DFT results

inverse perovskite Ti3InC, temperature: 300 | Boltzmann equation in r2SCAN | mean width of the phonons, as a share of their frequency, at 300 K by the Boltzmann equation in r2SCAN: 0.50 % | share of the lattice thermal conductivity that is tunnelling between modes at 300 K by the Boltzmann equation in r2SCAN: 1.00 %